Simulation summary

MgHgTeSe in R3m was studied in the study of doping limits (r2SCAN+rVV10, against HSE06's band edges), where its n-type doping limit below the conduction band minimum equals 0.08 eV and its p-type doping limit above the VBM equals -0.46 eV.
Within DFT-r2SCAN, HfCu2Al5 in I4/mmm is found to have a computed bandgap of 0.00 eV.
Within DFT-r2SCAN, the (111) face of Ho2Sn2O7 (holmium tin oxide) in Fd-3m is found to have a surface energy of 1.36 J/m^2.
Within HSE06 with spin-orbit coupling where it matters, over all directions, BiMgO3 in R3 is found to have an electron effective mass m* of 1.09 m_0.
PbGd2O2 in I4/mmm was studied in DFT-r2SCAN, where its modulus of rigidity equals 34 GPa and its tensile modulus equals 85 GPa.
Within a learned potential, on slabs that it relaxed and DFT didn't, ordered GaSb0.75As0.25 in P-43m is found to have a weighted surface energy ⟨γ⟩ from the Wulff construction (slabs optimised with an ML potential, not with DFT) of 0.73 J/m^2, a fractional contribution of the dominant facet family to the Wulff surface area, using MLFF-relaxed rather than DFT-relaxed slabs of 92 %, an equilibrium crystal shape (ECS) flatness (slabs relaxed by ML potential, not DFT) of 1, an elongation of the Wulff polyhedron based on surface slabs relaxed by a machine-learned force field instead of DFT of 1 and a Wulff shape sphericity (MLIP-relaxed slabs, no DFT relaxation) of 0.92.
Within DFT-r2SCAN, W23Rh48Ir in Pm is found to have a formation energy from the elements of -0.26 eV per atom.
Within DFT-HSE06, RbSmS2 in R-3m (remark: 4f levels left out) is found to have a computed bandgap of 3.14 eV.
Cd2TeO5 in C2/c was studied in DFT-HSE06, where its computed min. direct gap equals 2.29 eV and its computed band-gap energy (incl. SOC) equals 2.29 eV.
The (332) surface of La4Sb3 in I-43d was studied in DFT-PBEsol, where its surface energy equals 0.99 J/m^2.
Within revTPSS, Zr10Si3Sb3 in P-62m is found to have a net magnetic moment μ of 0.00 μ_B/atom.
Within an optimally tuned hybrid, Ca4Al2Si2O11 in C2 is found to have a computed bandgap of 8.01 eV.
The (301) face of Ta3B2 in P4/mbm was studied in DFT-PBEsol, where its surface energy equals 3.68 J/m^2.
The (100) surface of Lu2CdS4 in Fd-3m was studied in DFT-r2SCAN (remark: may be polar), where its surface energy equals 0.83 J/m^2.
Within DFT-r2SCAN, BaSm4Si3O12Se in P-6 is found to have a modulus of rigidity of 56 GPa and a tensile modulus of 145 GPa.
Cu2ZnSnTe3Se in P1 was studied in DFT-r2SCAN, where its average volume per atom equals 27.2 A^3/atom.
Within r2SCAN+D4, UNBr (uranium nitride bromide) in R-3m is found to have a formation energy from the elements of -1.83 eV per atom.
columbite-type calcium metaniobate was studied in r2SCAN for the defects, against the other code's G0W0 band edges, where its p-type Fermi-level pinning energy relative to the G₀W₀ valence band maximum equals 2.09 eV.
Ti2ON2 in P1 was studied in DFT-r2SCAN, where its mass per unit volume equals 4.43 g/cm3, its energy above the lowest-energy combination of other phases equals 59 meV per atom and its atomisation energy per atom equals 6.49 eV per atom.
CaZr2Ir2 in I4/mmm was studied in DFT-r2SCAN, where its modulus of rigidity equals 34 GPa and its tensile modulus equals 92 GPa.
Cu7PdSb8F48 in C2/m was studied in DFT-r2SCAN (remark: the magnetic order is undecided), where its highest magnetic moment on any atom equals 0.89 μB, its volume magnetization μ0M equals 0.00 T and its unsigned degree of spin polarisation at EF equals 5 %.
Within DFT-HSE06, Mg2SnO4 in Pbam is found to have an electron complexity factor (HSE06) of 1, a me* (HSE06, lightest direction) of 0.31 m_0, a HSE06 electron effective mass along the heaviest direction of 0.38 m_0, a smallest HSE06 direct gap between the first and second conduction bands near the band edge of 2.06 eV, an assured electron complexity factor (HSE06) of 1 and an assured electron DOS mass mde calculated with the HSE06 hybrid functional of 0.33 m_0.
Ho3TaO7 in C2221 was studied in DFT-r2SCAN, where its formation energy from the elements equals -3.76 eV per atom.
In2AlP3 in I-4m2 was studied in DFT-HSE06, where its computed min. direct gap equals 2.16 eV and its computed band-gap energy (incl. SOC) equals 2.12 eV.
Within r2SCAN+U, Ni15RhSi8O32 in P-1 is found to have an average volume per atom of 9.4 A^3/atom.
ordered ZnTe0.2Se0.8 in R3m was studied in r2SCAN+rVV10, where its formation energy from the elements equals -0.75 eV per atom.
Within the study of a defect (r2SCAN, against HSE06's band edges), an interstitial chlorine atom in Ag3Ge5P6 in I-43m is found to have a defect formation energy at mid-gap under the most favorable growth conditions of 2.15 eV and an interstitial formation energy at mid-gap (elemental reference) of 0.61 eV.
Within DFT-r2SCAN, the (001) face of K2TiTeS2 in Cmcm is found to have a r2SCAN molecular adsorption energy of H2 of -0.06 eV.
Mg4Mo2O9 in C2/c was studied in DFT-HSE06, where its computed bandgap equals 1.78 eV.
The (101) surface of CeIrGe in Pnma was studied in DFT-r2SCAN (remark: on (101)), where its DFT-r2SCAN reaction barrier for H2O dissociation starting from the free molecule and clean surface equals 0.00 eV.
Cu8V7ReO32 in Cm was studied in r2SCAN+U+rVV10, where its mass per unit volume equals 5.02 g/cm3 and its energy above the lowest-energy combination of other phases equals 117 meV per atom.
Within r2SCAN+rVV10, alpha-dipotassium tetrabromozincate is found to have a formation energy from the elements of -1.60 eV per atom.